r2SCAN run on cubic strontium titanate, Ba(Sr), 1/8 substitution (remark: doubtful: the cell's symmetry or starting geometry may have kept it from a lower structure) finished: substitution energy = 0.29 eV
PBE run on WTiO4 in I-4m2, #119 finished: density of states N(E) averaged over approximately EF ± 0.2 eV = 0.339 states/eV per atom, Voigt–Reuss–Hill shear modulus = 92.92 GPa, E_VRH = 237.1 GPa, elastic stiffness coefficient c11 = 511.5 GPa, elastic stiffness coefficient c12 = 175.5 GPa, elastic stiffness coefficient c13 = 44.51 GPa